Computed values

As$_2$GaIn$_3$P$_2$ (space group Amm2, orthorhombic)
functional: HSE06
computed E$_g$ (direct): 0.803 eV

AgBC$_4$N$_4$ (space group P$\bar{4}$3m, cubic), -0.8% isotropic strain within the (001) plane
functional: PBEsol
computed E$_g$ (direct): 4.235 eV